First-principles data

Within r2SCAN, Zn2SnSiAs4 [I-42m] is found to have a lattice parameter along the a axis of 5.702 Å, a unit-cell parameter c of 11.43 Å, a ρ_calc of 5.158 g cm⁻³, a mean NN distance of 2.426 Å and a mean interatomic distance between zinc and its 4 nearest neighbouring atoms of 2.442 Å.

Fe7Pt [Im-3m] was studied in r2SCAN (remark: without LO-TO splitting), where its highest optical phonon frequency at Γ equals 309 cm^-1.

vanadium dioxide [P63mc] was studied in rVV10, where its magnetic moment equals 0.33 μB per atom.

Within MS0, BeZnGe2As4 [I-42m] (using the BeZnSn2As4 cell parameters) is found to have a calculated VBM–CBM gap of 0.00 eV.